[transition-state theory on r2SCAN+rVV10] clean Ru(0001) surface, reaction [C5H14NSi]* + Hf(MeCp)2Me(OMe) → Me* + [C5H14NSi]Hf(MeCp)2(OMe)* (Hf(MeCp)2Me(OMe) = methoxo(methyl)bis(methylcyclopentadienyl)hafnium) at a full inhibitor layer of (dimethylamino)trimethylsilane (bound by SiMe3(NMe2) → SiC5H14N* + ½ H2; 1.9 per nm²), 1.57 nm² supercell, gas pressure 10 Pa (remark: not checked against measurements; from a constrained structure, not a true saddle; with estimated vibrations): log10 of the forward prefactor in s⁻¹ at 250 °C, with the adsorbed state as the initial state = 10.5, log10 of the rate constant from the adsorbed state in s⁻¹ at 250 °C = -12.1